Computed values

TiNbCrMnNi [P4/mmm, #123] | DFT (r2SCAN) (remark: the magnetic order is undecided) | net spin moment: 0.6 μB/atom
TlBi2AsTe2 [P-3m1, #164] | G0W0 from HSE06 with spin-orbit coupling | signed inversion gap at the G0W0 level (negative when bands are inverted): 0.11 eV | class margin from G₀W₀ quasiparticle energies: 0.11 eV | persistent inversion energy in the single-shot GW approximation: 0.11 eV
In3Mo4N8 [P6_3/mmc, #194] | DFT (r2SCAN) | crystallographic density Dx: 7.92 g/cc | cohesive energy of the solid: 4.84 eV/atom | N(EF): 0.152 per eV per atom
FeTa2O6 [P4_2/mnm, #136] | r2SCAN+U+rVV10 | formation energy: -2.9 eV/atom
Ti2SeS2 [I4/mmm, #139] | r2SCAN+rVV10 | computed Eg: 0.0 eV
RhZn3Sb3 [P2_1/m, #11] | r2SCAN+rVV10 | crystallographic density Dx: 8.00 g/cc | E_compound − E_competing phases: 107 meV/atom | cohesive energy of the solid: 2.91 eV/atom | N(EF): 0.30 per eV per atom
MnGeO4 [Pmma, #51], start: r²SCAN | G0W0 from r2SCAN | Eg (G0W0/r2SCAN): 1.67 eV | G0W0/r2SCAN lowest spin-allowed direct bandgap: 1.78 eV | CBM spin splitting (G0W0, r²SCAN starting point): 0.41 eV | valence band edge spin splitting (G0W0 on r2SCAN): 0.10 eV
Zr5GaBi2 [I4/mcm, #140] | r2SCAN+rVV10 | crystallographic density Dx: 8.92 g/cc | E_compound − E_competing phases: -15 meV/atom | cohesive energy of the solid: 5.35 eV/atom | N(EF): 0.52 per eV per atom
CsNiO2 [C2/m], double counting: following, bands: pbesol, kelvin: 600 | PBEsol+DMFT at 600 K | relative spectral weight of the magnetic ions at the poorer edge of that gap: 52 %
Gd4Mo4O11 [Pbam, #55] | r2SCAN+U | formation energy: -2.8 eV/atom
Li4SnTe4 [Cmcm, #63] | HSEsol | cell volume per atom: 29 Å³ per atom
NiPd6InTe [P4/mmm, #123] | DFT (r2SCAN) | shear modulus of elasticity: 47 GPa | elastic modulus: 127 GPa